Relaxed structures from a DFT study of interstitial Cl near the interface of SiO2 on Si3N4

They can include metastable forms and reference structures, such as a clean host or a free molecule. Learned potentials proposed many of the starting structures, and made any amorphous part.

A periodic cell (ClH11N81O75Si97, charge +2, net moment 1 μB), relaxed in r2SCAN:
265
Lattice="11.3 0 0 0 11.3 0 0.0291 0.0511 25.4063" pbc="T T T"
O 8.438 8.939 0.021
O 6.285 10.169 0.141
Cl 11.132 4.872 0.171
Si 6.889 8.664 0.244
N 1.899 6.558 0.329
Si 3.208 9.753 0.302
O 10.56 10.641 0.328
O 8.767 6.122 0.359
N 10.715 7.93 0.389
Si 9.603 2.14 0.761
O 4.975 5.961 0.812
N 4.186 8.396 0.82
N 1.669 9.296 0.882
Si 1.164 1.925 1.117
Si 6.085 4.815 1.083
N 3.753 11.161 1.106
O 11.019 2.712 1.306
N 8.286 3.038 1.301
Si 3.452 3.807 1.307
Si 9.858 6.8 1.336
Si 5.485 10.924 1.284
N 6.223 1.056 1.622
O 2.558 2.511 1.699
N 5.057 3.529 1.738
N 11.146 5.526 1.821
N 6.627 7.982 1.832
N 9.194 0.757 1.872
Si 1.659 6.227 1.94
Si 10.611 11.082 1.923
Si 7.734 1.55 2.115
N 0.749 0.74 2.265
N 2.672 4.939 2.327
N 7.093 5.271 2.437
Si 5.029 8.431 2.371
Si 1.308 9.217 2.571
Si 5.483 2.165 2.733
Si 7.996 3.861 2.782
N 5.204 10.063 2.811
Si 7.366 6.922 2.941
N 9.125 7.133 2.894
N 10.97 9.718 2.873
Si 3.752 11.014 2.9
H 10.262 9.008 3.01
N 1.488 7.545 3.057
N 7.04 2.541 3.433
Si 10.965 4.52 3.392
H 3.691 6.819 3.458
N 2.406 10.139 3.542
N 4.288 1.26 3.647
N 0.879 3.384 3.731
N 9.466 3.824 3.703
N 4.428 7.466 3.688
Si 0.723 1.633 3.84
Si 2.374 4.216 3.856
H 9.714 1.793 4.042
N 10.466 1.256 4.44
N 11.175 5.961 4.446
Si 9.668 6.703 4.505
N 6.85 7.327 4.604
N 2.425 5.647 4.73
Si 1.363 6.899 4.698
N 1.959 1.114 4.935
N 3.422 3.502 5.003
Si 3.525 1.837 5.126
N 8.492 5.533 5.149
Si 1.9 10.684 5.112
H 7.404 2.452 5.202
Si 5.254 7.161 5.161
Si 9.05 3.966 5.431
N 0.329 10.374 5.669
Si 10.285 0.278 5.772
N 9.318 7.749 5.841
N 8.067 2.687 5.954
Si 3.309 4.962 5.97
N 4.874 5.638 6.027
Si 7.825 6.828 5.953
N 1.835 7.675 6.199
H 10.982 4.857 6.323
N 3.082 10.118 6.25
N 8.925 10.656 6.271
H 5.557 10.619 6.434
N 10.237 4.234 6.608
N 5.063 8.22 6.567
N 4.191 1.506 6.692
Si 3.342 8.505 6.791
Si 9.322 9.065 6.894
Si 4.293 11.105 6.988
N 10.752 0.844 7.29
N 2.268 5.152 7.368
Si 5.804 5.241 7.449
N 7.022 6.524 7.411
Si 0.371 10.624 7.376
Si 7.471 2.463 7.549
N 6.067 3.519 7.645
Si 1.808 6.776 7.742
N 7.717 9.128 7.74
Si 7.993 10.873 7.756
N 6.808 0.846 7.918
Si 6.358 8.104 7.894
N 10.769 9.277 7.953
N 1.64 0.192 8.15
Si 4.676 2.528 8.1
Si 10.245 3.79 8.246
N 0.578 3.153 8.272
N 3.164 7.671 8.316
Si 0.535 1.475 8.406
N 8.93 2.708 8.495
Si 1.964 4.058 8.649
N 4.225 10.823 8.709
N 4.901 5.53 8.85
N 3.265 3.073 8.883
N 0.576 6.94 8.938
N 8.895 11.161 9.19
Si 5.672 0.354 9.252
Si 0.239 8.596 9.313
Si 2.604 10.958 9.449
Si 4.301 7 9.462
N 5.623 8.129 9.477
Si 9.403 1.467 9.601
N 10.205 4.869 9.568
H 5.245 4.958 9.615
N 5.102 1.846 9.712
N 1.706 9.524 9.866
N 11.095 1.272 9.963
H 9.355 4.84 10.114
N 1.697 4.819 10.17
Si 0.236 5.735 10.217
N 6.489 10.624 10.286
Si 3.575 2.29 10.436
N 2.415 0.989 10.669
Si 8.065 11.166 10.693
N 10.904 8.682 10.896
Si 5.87 9.133 10.866
N 8.437 1.575 10.985
N 3.849 6.49 11.039
H 8.788 7.057 11.042
Si 0.649 0.864 11.391
Si 2.918 5.013 11.37
Si 1.177 9.204 11.481
N 3.675 3.477 11.713
N 11.156 6.253 11.839
Si 9.958 7.546 11.785
O 7.049 8.741 11.939
N 4.46 9.182 11.906
N 8.715 10.753 12.241
Si 3.764 7.642 12.331
N 0.953 10.676 12.273
N 2.031 8.001 12.398
Si 9.085 1.173 12.506
N 10.789 1.608 12.591
O 2.214 5.404 12.788
O 5.609 4.756 12.928
Si 1.141 6.609 12.951
Si 7.439 9.942 13.019
N 6.093 11.074 13.022
Si 4.542 3.55 13.268
N 9.614 8.169 13.335
Si 4.61 10.263 13.319
O 3.261 11.151 13.509
O 5.419 2.251 13.584
H 10.203 8.969 13.55
O 8.049 1.639 13.683
N 4.653 7.064 13.754
Si 1.705 10.759 13.811
Si 6.014 5.973 13.923
O 7.46 6.765 13.899
Si 6.511 1.152 13.964
Si 0.123 1.909 14.137
O 1.221 3.083 14.164
O 0.826 6.887 14.523
Si 8.413 7.951 14.542
O 0.9 0.569 14.622
O 3.613 3.762 14.619
O 1.534 9.424 14.667
N 7.566 9.452 14.662
N 4.841 9.563 14.896
O 10.266 2.229 15.193
Si 4.514 7.933 15.25
O 6.19 5.172 15.331
Si 2.254 3.304 15.415
O 6.385 0.539 15.473
Si 1.528 8.026 15.469
Si 6.279 10.2 15.647
O 3.048 7.628 15.839
O 9.124 7.789 15.977
O 2.426 1.882 16.23
O 5.649 7.428 16.317
O 1.523 4.376 16.44
Si 6.333 5.993 16.718
Si 10.236 2.023 16.795
O 10.507 5.811 16.829
O 0.803 8.258 16.881
O 8.738 1.585 17.136
O 0.074 0.98 17.247
Si 9.306 6.805 17.247
O 7.827 6.116 17.336
O 6.146 9.975 17.253
Si 1.681 0.918 17.362
Si 0.215 4.683 17.4
O 1.963 10.596 17.467
O 10.583 3.384 17.558
O 5.452 5.183 17.76
Si 1.202 9.285 18.089
O 4.661 2.837 18.369
Si 7.96 1.83 18.521
O 7.26 3.292 18.566
Si 5.82 10.808 18.613
O 4.364 0.199 18.736
O 6.831 0.734 18.698
O 2.241 1.606 18.724
Si 5.786 3.948 18.732
O 9.669 7.527 18.669
O 11.076 9.742 18.719
O 0.614 5.127 18.89
Si 3.809 1.677 19.115
O 2.073 8.434 19.19
Si 9.97 8.879 19.532
O 9.044 1.558 19.686
O 8.55 9.608 19.767
O 6.014 9.889 19.941
O 5.732 4.646 20.187
O 3.799 6.567 20.189
Si 0.726 5.008 20.493
Si 2.484 7.495 20.461
O 3.908 2.13 20.666
O 1.806 3.828 20.752
Si 7.361 9.897 20.842
O 1.291 6.477 20.936
O 10.605 8.799 21.044
Si 4.809 5.634 21.069
Si 8.965 1.046 21.214
O 10.622 4.605 21.276
O 7.674 0.074 21.486
Si 3.119 3.256 21.505
O 10.255 0.14 21.583
O 2.877 8.479 21.709
O 8.945 2.455 22.029
O 3.979 4.557 21.971
O 5.729 6.601 21.967
O 7.247 8.778 22.016
Si 10.838 10.027 22.1
Si 9.992 3.624 22.436
O 1.116 10.313 22.37
O 2.641 2.448 22.813
Si 6.767 7.463 22.835
Si 2.183 9.241 22.936
O 11.241 2.807 23.049
O 8.032 6.515 23.217
O 10.106 9.551 23.472
Si 1.405 3.003 23.648
O 1.56 4.698 23.602
O 9.254 4.395 23.682
O 1.26 8.178 23.77
O 3.739 6.586 23.979
O 3.209 9.843 24.063
Si 8.228 5.426 24.399
N 6.138 7.818 24.405
Si 2.604 5.55 24.518
H 9.654 1.81 24.762
O 1.409 2.013 24.942
O 6.869 4.753 25.022
Si 4.727 7.21 25.136
Si 9.968 9.362 25.051
O 3.335 4.255 25.18
Si 1.083 8.038 25.357

A periodic cell (ClH11N81O75Si97, charge +3), relaxed in r2SCAN:
265
Lattice="11.3 0 0 0 11.3 0 0.0291 0.0511 25.4063" pbc="T T T"
O 8.444 8.939 0.033
O 6.287 10.165 0.134
Cl 11.137 4.866 0.175
Si 6.894 8.661 0.238
N 1.902 6.555 0.324
Si 3.21 9.749 0.295
O 10.566 10.638 0.327
O 8.769 6.118 0.361
N 10.719 7.929 0.39
Si 9.612 2.138 0.757
O 4.977 5.961 0.815
N 4.189 8.393 0.817
N 1.673 9.293 0.879
Si 1.171 1.926 1.114
Si 6.087 4.814 1.079
N 3.758 11.157 1.108
O 11.025 2.71 1.319
N 8.292 3.032 1.295
Si 3.457 3.806 1.303
Si 9.863 6.798 1.331
Si 5.492 10.923 1.274
N 6.228 1.053 1.622
O 2.563 2.51 1.703
N 5.061 3.528 1.739
N 11.151 5.526 1.821
N 6.63 7.981 1.832
N 9.203 0.757 1.876
Si 1.665 6.226 1.934
Si 10.616 11.077 1.917
Si 7.741 1.546 2.109
N 0.753 0.741 2.268
N 2.679 4.939 2.326
N 7.095 5.267 2.437
Si 5.03 8.424 2.364
Si 1.313 9.213 2.566
Si 5.49 2.165 2.731
Si 8 3.857 2.771
N 5.202 10.06 2.803
Si 7.371 6.917 2.931
N 9.129 7.127 2.896
N 10.975 9.718 2.877
Si 3.755 11.017 2.898
H 10.268 9.004 3
N 1.494 7.543 3.054
N 7.048 2.538 3.431
Si 10.97 4.525 3.386
H 3.701 6.811 3.453
N 2.41 10.141 3.538
N 4.295 1.259 3.648
N 0.882 3.389 3.735
N 9.467 3.832 3.698
N 4.432 7.464 3.688
Si 0.729 1.64 3.837
Si 2.38 4.219 3.852
H 9.71 1.761 4.007
N 10.471 1.269 4.444
N 11.18 5.963 4.451
Si 9.676 6.709 4.505
N 6.857 7.304 4.606
N 2.431 5.649 4.73
Si 1.368 6.899 4.692
N 1.961 1.116 4.937
N 3.423 3.502 5.006
Si 3.53 1.837 5.124
Si 1.904 10.686 5.105
H 7.403 2.446 5.195
N 8.515 5.532 5.181
Si 5.254 7.152 5.159
Si 9.056 3.949 5.42
N 0.333 10.377 5.668
Si 10.287 0.278 5.763
N 9.317 7.757 5.841
N 8.064 2.682 5.952
Si 3.309 4.961 5.969
N 4.875 5.635 6.03
Si 7.831 6.829 5.963
N 1.836 7.678 6.197
H 10.993 4.841 6.308
N 3.082 10.121 6.251
N 8.929 10.662 6.277
H 5.561 10.615 6.443
N 10.249 4.218 6.599
N 5.062 8.214 6.565
N 4.195 1.506 6.694
Si 3.343 8.505 6.787
Si 9.321 9.068 6.896
Si 4.295 11.106 6.989
N 10.759 0.849 7.28
N 2.263 5.157 7.367
N 7.024 6.526 7.418
Si 0.377 10.626 7.371
Si 7.467 2.468 7.545
Si 5.805 5.243 7.452
N 6.065 3.52 7.648
Si 1.805 6.782 7.737
N 7.717 9.131 7.741
Si 7.991 10.874 7.755
N 6.812 0.847 7.926
Si 6.357 8.105 7.894
N 10.766 9.29 7.959
Si 4.673 2.531 8.1
N 1.637 0.194 8.155
Si 10.237 3.799 8.246
N 0.569 3.158 8.278
N 3.159 7.681 8.32
Si 0.531 1.477 8.408
N 8.926 2.714 8.494
Si 1.963 4.065 8.648
N 4.223 10.826 8.712
N 4.897 5.533 8.85
N 3.259 3.074 8.881
N 0.571 6.947 8.934
N 8.891 11.171 9.194
Si 5.668 0.357 9.257
Si 0.238 8.599 9.313
Si 4.298 7.004 9.461
N 5.62 8.132 9.475
Si 2.607 10.965 9.451
Si 9.395 1.483 9.609
N 10.197 4.88 9.563
H 5.235 4.959 9.617
N 5.098 1.85 9.714
N 1.706 9.527 9.866
N 11.089 1.276 9.961
H 9.34 4.866 10.101
N 1.691 4.824 10.169
Si 0.23 5.742 10.212
N 6.487 10.627 10.289
Si 3.573 2.296 10.439
N 2.409 0.995 10.67
Si 8.058 11.174 10.702
N 10.909 8.686 10.9
Si 5.87 9.132 10.865
N 8.43 1.58 10.992
N 3.843 6.492 11.037
H 8.784 7.072 11.043
Si 0.646 0.871 11.396
Si 2.913 5.014 11.372
Si 1.183 9.205 11.485
N 3.669 3.481 11.714
N 11.154 6.265 11.834
Si 9.952 7.554 11.791
O 7.049 8.741 11.938
N 4.459 9.181 11.903
N 8.711 10.759 12.247
Si 3.763 7.642 12.33
N 0.96 10.681 12.27
N 2.032 8.003 12.4
Si 9.084 1.18 12.514
N 10.788 1.613 12.59
O 2.211 5.408 12.789
O 5.604 4.756 12.928
Si 1.138 6.611 12.955
Si 7.436 9.939 13.02
N 6.09 11.072 13.022
Si 4.535 3.551 13.274
N 9.61 8.175 13.341
Si 4.608 10.262 13.312
O 3.258 11.139 13.523
O 5.409 2.246 13.577
H 10.225 8.948 13.584
O 8.041 1.643 13.685
N 4.659 7.066 13.752
Si 1.697 10.759 13.821
Si 6.02 5.966 13.924
O 7.46 6.767 13.89
Si 6.505 1.155 13.966
Si 0.119 1.917 14.142
O 1.223 3.085 14.163
O 0.815 6.89 14.521
O 0.889 0.57 14.62
O 3.61 3.765 14.621
Si 8.412 7.943 14.551
O 1.513 9.419 14.663
N 7.55 9.442 14.664
N 4.851 9.551 14.889
O 10.259 2.233 15.191
O 6.199 5.171 15.33
Si 4.51 7.919 15.258
Si 2.251 3.304 15.422
O 6.377 0.537 15.471
Si 1.514 8.026 15.475
Si 6.279 10.203 15.663
O 3.039 7.631 15.829
O 9.122 7.787 15.981
O 2.421 1.878 16.227
O 5.647 7.42 16.318
O 1.52 4.377 16.441
Si 6.335 5.985 16.726
Si 10.229 2.024 16.796
O 10.508 5.813 16.829
O 0.797 8.258 16.886
O 8.731 1.583 17.132
O 0.07 0.98 17.239
O 7.828 6.116 17.338
Si 9.308 6.803 17.256
O 6.129 9.97 17.259
Si 1.675 0.917 17.366
Si 0.213 4.683 17.406
O 1.959 10.595 17.462
O 10.579 3.385 17.558
O 5.446 5.174 17.756
Si 1.199 9.287 18.096
O 4.655 2.83 18.364
Si 7.955 1.827 18.521
O 7.254 3.288 18.562
Si 5.811 10.807 18.626
O 4.355 0.195 18.742
O 6.826 0.729 18.691
O 2.234 1.606 18.725
Si 5.779 3.94 18.733
O 9.67 7.529 18.672
O 11.073 9.745 18.72
O 0.612 5.127 18.893
Si 3.803 1.676 19.118
O 2.074 8.434 19.189
Si 9.968 8.882 19.536
O 9.039 1.556 19.684
O 8.547 9.608 19.767
O 6.011 9.886 19.948
O 5.726 4.642 20.184
O 3.801 6.568 20.189
Si 0.727 5.009 20.497
Si 2.486 7.495 20.461
O 3.908 2.131 20.666
O 1.806 3.828 20.756
Si 7.36 9.897 20.846
O 1.292 6.479 20.937
O 10.606 8.801 21.046
Si 4.809 5.633 21.069
Si 8.961 1.047 21.214
O 10.623 4.607 21.28
O 7.671 0.074 21.487
Si 3.121 3.257 21.506
O 10.253 0.143 21.584
O 2.88 8.483 21.706
O 8.942 2.457 22.027
O 3.978 4.559 21.975
O 5.733 6.596 21.966
O 7.251 8.777 22.019
Si 10.838 10.031 22.098
Si 9.992 3.622 22.434
O 1.115 10.319 22.372
O 2.644 2.446 22.815
Si 6.772 7.458 22.831
Si 2.184 9.246 22.93
O 11.239 2.8 23.049
O 8.037 6.513 23.218
O 10.105 9.551 23.471
Si 1.404 2.998 23.642
O 1.557 4.693 23.604
O 9.26 4.39 23.689
O 1.263 8.181 23.766
O 3.743 6.584 23.975
O 3.212 9.845 24.061
Si 8.232 5.423 24.397
N 6.144 7.812 24.404
Si 2.608 5.545 24.51
H 9.673 1.804 24.76
O 1.409 2.012 24.943
O 6.872 4.751 25.023
Si 9.971 9.36 25.047
Si 4.731 7.205 25.13
O 3.34 4.254 25.177
Si 1.087 8.035 25.35

A periodic cell (ClH11N81O75Si97, net moment 1 μB), relaxed in r2SCAN:
265
Lattice="11.3 0 0 0 11.3 0 0.0291 0.0511 25.4063" pbc="T T T"
O 6.262 10.133 0.123
Si 6.83 8.62 0.255
Si 3.164 9.736 0.315
Si 9.767 2.952 0.351
O 8.786 5.985 0.374
N 1.737 6.449 0.351
N 10.657 7.851 0.433
O 10.359 10.608 0.379
O 4.868 5.958 0.852
N 4.137 8.394 0.863
N 1.616 9.274 0.859
Si 5.987 4.828 1.105
N 3.733 11.154 1.081
Si 1.103 1.926 1.166
N 8.355 3.015 1.227
Si 5.483 10.947 1.245
Si 3.375 3.789 1.341
Si 9.903 6.636 1.421
N 6.229 1.097 1.485
O 11.007 2.96 1.527
O 2.543 2.423 1.646
N 4.995 3.528 1.725
N 6.597 7.952 1.847
Si 7.809 1.466 2.029
Si 1.483 6.141 2.001
Si 10.445 11.042 1.98
N 11.131 5.569 2.095
N 0.58 0.78 2.267
N 2.567 4.876 2.348
N 8.983 0.41 2.356
N 7.054 5.241 2.406
Si 5.023 8.457 2.403
Si 1.298 9.181 2.575
Si 5.5 2.15 2.653
Si 7.954 3.826 2.719
N 5.217 10.103 2.78
Si 10.908 4.078 2.87
Si 7.367 6.878 2.937
N 9.1 7.078 2.937
N 10.985 9.688 2.884
Si 3.751 11.031 2.881
N 1.548 7.54 3.069
H 10.289 8.981 3.081
N 7.043 2.515 3.329
H 3.504 7.15 3.548
N 2.399 10.164 3.515
N 4.294 1.282 3.613
N 9.422 3.82 3.611
N 4.42 7.533 3.733
H 9.707 1.159 3.772
N 0.842 3.343 3.773
Si 0.686 1.609 3.903
Si 2.282 4.258 3.916
N 10.422 1.315 4.517
Si 9.745 6.78 4.57
N 6.825 7.149 4.59
N 2.437 5.699 4.747
Si 1.392 6.996 4.778
N 1.969 1.101 4.939
N 3.357 3.517 5.028
N 11.224 6.309 4.956
Si 3.526 1.86 5.104
Si 1.928 10.67 5.119
H 7.431 2.383 5.157
N 8.6 5.495 5.249
Si 5.236 7.151 5.19
Si 9.117 3.866 5.323
N 0.359 10.357 5.695
Si 10.292 0.267 5.795
N 9.139 7.835 5.837
N 8.065 2.671 5.915
Si 3.301 4.989 5.974
Si 7.804 6.785 5.96
N 4.868 5.639 6.066
H 10.891 5.024 6.16
N 2.013 7.747 6.239
N 3.147 10.156 6.243
N 8.923 10.672 6.305
H 5.613 10.678 6.443
N 10.271 4.259 6.514
N 5.15 8.261 6.572
N 4.215 1.544 6.677
Si 3.452 8.549 6.838
Si 9.281 9.079 6.932
Si 4.337 11.149 6.971
N 10.767 0.842 7.304
N 2.308 5.199 7.399
N 7.031 6.521 7.44
Si 0.386 10.624 7.39
Si 7.485 2.486 7.519
Si 5.804 5.255 7.474
N 6.086 3.536 7.652
Si 1.897 6.836 7.751
N 7.727 9.169 7.833
Si 8.005 10.903 7.783
N 6.824 0.88 7.936
Si 6.38 8.122 7.894
N 10.765 9.284 7.969
Si 4.688 2.552 8.089
N 1.656 0.211 8.154
N 0.596 3.177 8.204
Si 10.277 3.827 8.171
Si 0.553 1.501 8.389
N 3.24 7.712 8.371
N 8.959 2.745 8.459
Si 1.972 4.078 8.625
N 4.248 10.854 8.705
N 3.264 3.078 8.877
N 4.931 5.521 8.901
N 0.646 6.981 8.953
N 8.918 11.21 9.206
Si 5.687 0.387 9.254
Si 0.258 8.618 9.313
Si 2.622 10.974 9.443
N 10.232 4.92 9.489
Si 4.339 7.007 9.481
N 5.668 8.128 9.503
Si 9.427 1.518 9.591
N 5.112 1.876 9.72
H 5.308 4.964 9.661
N 1.708 9.563 9.88
N 11.12 1.336 9.964
H 9.355 4.925 9.992
N 1.696 4.809 10.171
Si 0.26 5.762 10.179
N 6.496 10.664 10.312
Si 3.578 2.304 10.424
N 2.434 0.996 10.681
Si 8.079 11.214 10.686
N 10.908 8.702 10.898
Si 5.893 9.151 10.86
N 8.455 1.624 10.987
H 8.792 7.071 11.033
N 3.859 6.491 11.059
Si 0.666 0.886 11.372
Si 2.917 5.021 11.362
Si 1.178 9.23 11.475
N 3.67 3.483 11.72
N 11.16 6.258 11.819
Si 9.97 7.556 11.765
O 7.064 8.761 11.95
N 4.478 9.184 11.914
N 8.717 10.793 12.246
Si 3.762 7.649 12.328
N 0.946 10.697 12.279
N 2.033 8.023 12.409
Si 9.09 1.208 12.503
N 10.794 1.625 12.592
O 2.212 5.414 12.786
O 5.614 4.752 12.928
Si 1.139 6.62 12.931
Si 7.451 9.966 13.015
N 6.09 11.08 13.043
Si 4.535 3.552 13.26
N 9.615 8.168 13.327
Si 4.61 10.257 13.316
H 10.199 8.973 13.537
O 3.258 11.136 13.534
O 5.413 2.256 13.6
O 8.046 1.658 13.692
N 4.646 7.056 13.764
Si 1.691 10.761 13.809
Si 6.006 5.973 13.918
O 7.452 6.767 13.901
Si 6.511 1.161 13.971
Si 0.13 1.916 14.126
O 1.238 3.08 14.157
O 0.816 6.887 14.511
Si 8.412 7.954 14.529
O 0.898 0.577 14.631
O 3.619 3.758 14.631
O 1.494 9.437 14.685
N 7.577 9.461 14.661
N 4.844 9.547 14.893
O 10.282 2.262 15.188
O 6.19 5.161 15.323
Si 4.505 7.923 15.254
Si 2.258 3.291 15.414
O 6.384 0.54 15.483
Si 1.508 8.027 15.46
Si 6.275 10.197 15.629
O 3.03 7.641 15.836
O 9.108 7.766 15.973
O 2.415 1.868 16.24
O 5.611 7.39 16.345
O 1.514 4.356 16.442
Si 6.315 5.958 16.721
Si 10.222 2.016 16.778
O 10.482 5.766 16.801
O 0.786 8.232 16.883
O 8.704 1.601 17.073
O 0.043 0.951 17.227
Si 9.293 6.769 17.232
O 6.108 9.947 17.231
O 7.811 6.089 17.336
Si 1.652 0.893 17.356
Si 0.203 4.659 17.395
O 1.928 10.57 17.484
O 10.583 3.353 17.58
O 5.461 5.103 17.754
Si 1.181 9.245 18.104
Si 7.945 1.764 18.482
O 4.643 2.796 18.45
O 6.788 0.697 18.639
O 7.26 3.23 18.619
Si 5.774 10.774 18.589
O 2.199 1.581 18.721
O 9.674 7.464 18.661
O 11.055 9.684 18.748
O 4.322 0.168 18.753
Si 5.786 3.901 18.771
O 0.599 5.122 18.877
Si 3.757 1.638 19.159
O 2.065 8.393 19.196
O 9.065 1.368 19.576
Si 9.947 8.806 19.551
O 8.504 9.498 19.759
O 5.971 9.833 19.896
O 5.735 4.63 20.204
O 3.762 6.502 20.221
Si 0.662 4.99 20.487
Si 2.455 7.45 20.481
O 3.791 2.052 20.719
O 1.734 3.803 20.757
Si 7.305 9.82 20.816
O 1.235 6.455 20.928
Si 8.949 0.93 21.13
Si 4.774 5.568 21.106
O 10.558 8.715 21.066
O 10.505 4.628 21.201
O 7.63 11.305 21.418
Si 3.013 3.197 21.556
O 10.214 11.335 21.577
O 2.851 8.426 21.726
O 8.878 2.374 21.842
O 3.952 4.46 21.967
O 5.689 6.524 22.015
O 7.138 8.739 22.005
Si 10.808 9.938 22.136
Si 9.831 3.597 22.308
O 1.089 10.238 22.359
O 2.481 2.405 22.857
O 11.141 2.809 22.862
Si 6.688 7.445 22.88
Si 2.151 9.177 22.966
O 8.009 6.591 23.279
O 8.8 4.252 23.429
O 1.608 4.716 23.476
O 10.111 9.484 23.517
Si 1.234 3.063 23.632
O 1.228 8.121 23.793
O 3.652 6.578 24.021
O 3.184 9.803 24.065
Si 8.126 5.418 24.39
N 6.034 7.79 24.424
Si 2.521 5.529 24.55
H 9.876 1.848 24.879
Cl 10.85 4.605 24.934
O 1.108 2.108 24.976
O 6.759 4.788 25.033
Si 9.9 9.278 25.104
O 3.225 4.221 25.205
Si 4.632 7.202 25.18
O 8.387 8.852 25.311
Si 1.019 7.978 25.389
